Simulation summary

At the r²SCAN level, the (111) surface of CaBi4O9 [P2/c] shows a surface energy of 0.50 J/m².

According to vdW-DF3-opt2, Nb₃Si₂S₆F₆ [Cm] has a V/N of 18.3 Å³ per atom.

According to r²SCAN+rVV10, Cd₂NH₃F₄ [R3̄m] has a net spin moment of 0.00 μB per atom.

At the r²SCAN level, Ca₃CsO [P4mm] shows a mass per unit volume of 2.00 g/cc, an energy relative to competing phases of 58 meV per atom, a cohesive energy Ec of 3.18 eV/atom and an electronic density of states at the Fermi level N(EF) of 0.68 per eV per atom.

According to r²SCAN, CoRe₃ [P6₃/mmc] has a bulk elastic modulus of 353 GPa.

At the HSE06 level, ReMo₂Ti₂ScCu₁₂Cs₆Te₈Se₁₂S₄ [Pm] shows a calculated lowest direct bandgap of 0.56 eV.

At the r²SCAN+U level, V₉TiO₂₅ [P2₁/m] shows a V/N of 12.5 Å³ per atom.

At the r²SCAN level, the (001) facet of BeBaH₂F₂ [Pnma] shows a surface energy of 0.39 J/m².

At the r²SCAN level, ScAuO₂ [R3̄m] shows an ionisation energy of a hydrogen-like donor of 73.3 meV, an aB* of a hydrogen-like donor of 6.9 Å and a total (electronic + ionic) dielectric constant ε0 for screening of a point charge of 13.4.

At the r²SCAN level, V₇BiSr₈K₈O₃₂ [P1] (window: 500 740) shows a wavenumber of the most intense infrared band in the 500–740 cm⁻¹ region of 661 1/cm, an IR intensity of the strongest mode between 500 and 740 cm⁻¹ of 615 km/mol per formula unit, a total IR intensity per unit volume between 500 and 740 cm⁻¹ of 2.21 km/mol per Å³, a strongest IR line intensity at 500–740 cm⁻¹ normalized to the sum over the entire spectrum of 2 % and a highest Γ-point phonon frequency without LO–TO splitting of 909 1/cm.

At the r²SCAN level, the (101̄1) facet of Pd₃Te₂ [R32] shows a surface energy of 0.55 J/m².

At the r²SCAN level, AuAgSe [P2₁/m] shows a V/N of 22.4 Å³ per atom.

At the r²SCAN+U level, Co₅Ni₁₈O₂₄ [P3̄m1] (remark: the magnetic order is undecided) shows a maximum atomic magnetic moment μ_max of 2.58 Bohr magnetons, a spontaneous magnetization of 0.03 T and a ferromagnetic stabilization energy relative to the lowest competing magnetic order of -96 meV per magnetic atom.

According to r²SCAN, Al₂Ac [I4₁/amd] has a shear modulus G of 40 GPa and a modulus of elasticity in tension of 98 GPa.

According to r²SCAN, TaMgTl₃K₈O₃F₁₂ [I4mm] has a mass per unit volume of 4.65 g/cc, an energy relative to competing phases of 36 meV per atom and a cohesive energy Ec of 4.28 eV/atom.

At the r²SCAN level, Sc₁₂BaS₁₄ [P4/mmm] shows a surface energy γ of the lowest-energy face in its most stable termination of 0.47 J/m² and a work function of the most stable termination of the lowest-energy surface of 2.35 eV.